Simulation summary

Compound	Symmetry	measured	Method	net magnetic moment μ [Bohr magnetons per atom]
La2Fe2Ga	Immm	-	DFT-r2SCAN	0.0
strontium tantalum fluoride (SrTaF6)	No. 166	-	DFT-r2SCAN	0.0
cesium uranium plutonium sulfide (Cs4U3PuS8)	No. 166	-	r2SCAN+rVV10	0.9
CaNiRuO6	C2	-	r2SCAN+U	0.2
rubidium zinc neptunium oxide (Rb2ZnNp3O12)	No. 12	-	DFT-r2SCAN	0.0
EuNa4Si2Po6	No. 5	-	r2SCAN+rVV10	0.5
CoEuGeN	No. 129	-	DFT-r2SCAN	0.0
barium bismuth manganese telluride (Ba2BiMnTe5)	No. 36	-	r2SCAN+rVV10	0.4
Na3Ba2NpO6	C2/m	-	DFT-r2SCAN	0.2
Sc3Rh2	P4/mmm	-	DFT-r2SCAN	0.2
manganese iron aluminum carbide (MnFe2AlC)	No. 12	-	DFT-r2SCAN	0.0
K3PaU3S8	R-3m	-	r2SCAN+rVV10	0.7
IrTaP3O12	No. 1	-	DFT-r2SCAN	0.1
MnNi2Ir intermetallic	No. 119	-	DFT-r2SCAN	0.0
Na3PuI6	C2	-	r2SCAN+rVV10	0.0
ordered FeGe0.5Si0.5	No. 123	FeGe0.5Si0.5 (alloy, P213): saturation moment per atom = 0.1 μB (polycrystal, spontaneous moment)	DFT-r2SCAN	0.0
La8Co3Ni2	C2/m	-	DFT-r2SCAN	0.0
rubidium potassium cerium fluoride (RbK2CeF8)	No. 119	-	DFT-r2SCAN	0.1
Ba2LuTcO6	Fm-3m	-	DFT-r2SCAN	0.2
rubidium vanadium fluoride (RbVF4)	No. 15	-	r2SCAN+U	0.3
EuOI	No. 129	-	r2SCAN+rVV10	2.0
KCuRu2O8	R-3	-	DFT-r2SCAN	0.2
MnFeSe4	P2/m	-	r2SCAN+rVV10	0.5
magnesium cobalt ruthenium carbide (MgCoRu2C)	No. 123	-	DFT-r2SCAN	0.0